crystal & space group & functional & remark & energy of mixing from Nb5Ge and Ta5Ge in the Cmmm structure [meV/atom] \\
\hline
Ta$_2$Nb$_3$Ge & Cmmm & LDA & doubtful: it includes the strain energy of another functional's geometry & -3.989 \\